At the PET-OMat-S (machine-learned potential) level, WO3 [Pbcn] (+3.6% uniaxial strain along [001], other dimensions held) (remark: doubtful) shows an elastic strain energy of 12.44 meV/atom and a stress along the uniaxial loading direction (positive for tension) of 6.513 GPa.
At the HSE12 level, BaPbAl4Se4Te4 [C222] shows a threshold energy for strong absorption (10 per micrometer) of 3.413 eV, a R(589 nm) of 21.39 %, an optical constant n at 589 nm of 2.720, an extinction coefficient at 589 nm of 0.000, an optical constant n at 193 nm of 2.186 and an extinction coefficient at 193 nm of 2.036.
According to MACE-MPA-0 (machine-learned potential), Nb2VMo [P4/mmm] has a lowest zone-center optical phonon frequency (negative if imaginary) of 121.1 cm^-1.
At the r2SCAN level, Cr2Ir2C [R-3m] shows a density of 14.63 g/cc, an average nearest-neighbor distance of 2.208 Å, a lattice constant a of 2.734 Å, a lattice parameter c of 26.33 Å and a mean Ir-site bond distance (CN = 12) of 2.725 Å.
According to PET-OMat-S+D3(BJ) (machine-learned potential), Cu2MgCl4 [Aem2] has a formation energy per atom of -1.14 eV atom⁻¹.
According to PBEsol, Cs2YScSe4 [P-3m1] (cell parameters taken from Cs2YScS4) has an effective mass of electrons of 0.43 m₀.
At the PBEsol level, corundum-type gallium oxide (biaxial ε_∥ = +2.4%, (10-10) plane) shows a harmonic average of the effective mass of holes over crystal directions of 1.226 m₀, an elastic strain energy of 11.84 meV/atom and a mean in-plane normal stress in the tension-positive convention of 8.216 GPa.
At the vdW-DF-cx level, C10H10Cl2HgN6O2 [P-1] (at 6 GPa) shows a harmonic average of the effective mass of holes over crystal directions of 1.319 m₀.
At the r2SCAN+rVV10 level, PtSSe [P3m1] (+1.5% biaxial strain in the (0001) plane) shows a lattice constant a of 3.694 Å, a lattice parameter c of 20.26 Å, a density of 8.492 g/cc, an average nearest-neighbor distance of 2.461 Å, a minimum first-shell coordination distance d_min of Pt of 2.424 Å and a distance from Pt to its farthest first-shell neighbor of 2.509 Å.
According to MACE-MPA-0 (machine-learned potential), MgNi2Al [P63/mmc] has a formation energy per atom of -0.36 eV atom⁻¹.
At the HSE06 level, MgZnHg4S6 [Cm] shows a calculated E_g^dir of 1.349 eV.
According to r2SCAN, RuCrSb2 [Pmc2_1] (FM configuration) has a magnetization M of 0.80 μ_B/atom.
According to r2SCAN+SOC, SrPdSn2 [Cmcm] has a volume per atom of 26.3 Å^3/atom.
At the GW (G0W0 from PBEsol) level, Ta3NbO10 [P1] shows a calculated band-gap energy of 4.38 eV.
At the PBEsol level, ordered Ta0.5Nb0.5RuCu2 [Pmm2] shows a formation energy per atom of 0.01 eV atom⁻¹.
According to PBEsol, ordered MgCu2Si0.5Ge0.5S3Se [Cm] has a harmonic average of the effective mass of holes over crystal directions of 0.478 m₀.
According to r2SCAN, Zr3TaC2N2 [R-3m] (biaxial ε_∥ = +1%, (0001) plane) has a density of states within about 0.2 eV of the Fermi energy of 0.292 states/eV per atom, an elastic strain energy of 3.850 meV/atom and a mean in-plane normal stress in the tension-positive convention of 5.164 GPa.
According to r2SCAN, YScSe2O6F2 [Pm] has an effective mass of electrons of 2.25 m₀.
At the rev-vdW-DF2 level, SnBr2 (tin(II) bromide) [Pnma] (uniaxially strained by +3% along [001], zero transverse strain) shows an elastic strain energy of 1.295 meV/atom and a stress along the uniaxial loading direction (positive for tension) of 0.478 GPa.
At the PBEsol level, TaCo3Si5 [Imm2] shows a formation energy per atom of -0.52 eV atom⁻¹.
According to SevenNet-0 (machine-learned potential), Co2Fe5Ni5 [C2/m] has a formation energy per atom of -0.05 eV atom⁻¹.
Experiment gives NbCo3 (C15, Fd-3m) at ambient pressure a saturation moment per atom of 0.128 μB. At the PBEsol level, NbCo3 [I4/mmm] (at 4.5 GPa) shows a magnetization M of 0.44 μ_B/atom.
At the revTPSS level, Mg8TiSi3O16 [Pm] (remark: doubtful: it includes the strain energy of another functional's geometry) shows a formation energy per atom of -2.86 eV atom⁻¹.
At the PBEsol level, HgZn3S4 [Amm2] (Imm2 order) shows an E − E(P-43m ordering) of 8.188 meV/atom.